Computed values

| compound | symmetry | case | theory | result |
|---|---|---|---|---|
| cubic ZrHg3 | Pm-3m | Sn_Zr, 1 in 8 | DFT (PBE) | density of states within about 0.4 eV of the Fermi level 0.623 states/eV per atom |
| (100) orthorhombic PtNiSi2 surface | Pmn2_1 | 8.8 Å film | DFT (PBE) | mean distance to the nearest neighbour 2.327 Å; distance between the film's outermost nuclei 6.992 Å; shortest distance between two atoms 2.236 Å |